Calculated properties

trigonal Pt₂InTe₃ (space group P-3m1, trigonal), (0001) facet
functional: RPBE
remark: on (0001), next to In and Te
RPBE energy barrier for dissociative chemisorption of O₂(g): 1.21 eV
ETS for O₂ dissociation in RPBE: 1.21 eV

hexagonal Pd₂SnSb (space group P-6m2, hexagonal), (10-10) facet
functional: RPBE
remark: on the Sn side of (10−10), with the saddle 0.07 eV below the gas
RPBE energy barrier for dissociative chemisorption of O₂(g): 0.00 eV

orthorhombic Pd₆Ag₅Sb (space group Immm, orthorhombic), (123) facet
functional: RPBE
remark: on (123), next to Ag and Pd
RPBE energy barrier for dissociative chemisorption of O₂(g): 0.76 eV
DFT-RPBE energy of side-by-side O₂ dissociation products: -0.28 eV
ETS for O₂ dissociation in RPBE: 0.764 eV

tetragonal CuAuSn (space group I4/mmm, tetragonal), (001) facet
functional: RPBE
remark: on (001), next to Au and Sn
RPBE energy barrier for dissociative chemisorption of O₂(g): 0.50 eV
ΔE‡(O₂* dissociation, RPBE): 0.59 eV
ETS for O₂ dissociation in RPBE: 0.50 eV
DFT-RPBE energy of side-by-side O₂ dissociation products: -1.33 eV